- tetragonal ordered Hf0.5Zr0.5NF (P-4m2, #115): PET-MAD-S 1.6 (machine-learned potential) elastic constant C44 36.80 GPa
- Pb2Sn4S3Se3 (Pm), -1.5% uniaxial strain along [001]: DFT (PBE) volume 27.1 Å³ per atom
- tetragonal Hf2Au (I4/mmm, #139): DFT (PBEsol) lattice constant a 3.209 Å, lattice constant c 11.55 Å, density 15.46 g/cm³, mean distance to the nearest neighbour 2.942 Å, shortest distance from Au to its first shell of neighbours 2.942 Å, longest distance from Au to its first shell of neighbours 3.209 Å [expt.: a = 3.231, c = 11.606 Å (C11b)]
- orthorhombic AgZr2 (Cmcm, #63): DFT (PBEsol) (remark: doubtful: it includes the strain energy of another functional's geometry) energy relative to the I4/mmm order 108.5 meV/atom
- monoclinic GeHf2N4 (Pm, #6): DFT (PBEsol) (remark: doubtful) hole mass (harmonic mean over directions) 2.060 m_e
- tetragonal ordered Hf0.5Ti0.5O2 (I-4m2, #119): HSE06 hybrid DFT theoretical smallest direct gap 4.075 eV
- tetragonal Pb2CoHgO4 (P4/mmm, #123): rVV10 density of states within about 0.2 eV of the Fermi level 0.565 states/eV per atom, spin polarisation near the Fermi level -50.11 %, largest spin moment on one atom 1.133 μB
- SiGe7 (Pmm2), +1% biaxial strain in the (001) plane, other dimensions held: MACE-MPA-0 (machine-learned potential) energy relative to the unstrained cell 2.694 meV/atom, mean in-plane stress, positive in tension 1.813 GPa
- forsterite (Mg2SiO4), under 4.5 GPa: DFT (PBEsol) static permittivity 6.7 [expt.: Mg2SiO4 (Pnma) at ambient pressure: static permittivity = 6.22]
- In3AlN4 (Cmmm): DFT (PBE) (remark: doubtful: the gap is so narrow that the bands may be inverted) hole mass (harmonic mean over directions) 0.455 m_e
- tetragonal VNbO4 (I41md, #109), AFM, alternating (001) planes: r2SCAN meta-GGA net moment 0.00 μB per atom
- tetragonal Sn3Zn2S5 (I4/mmm, #139): SevenNet-l3i5 (machine-learned potential) volume 22.2 Å³ per atom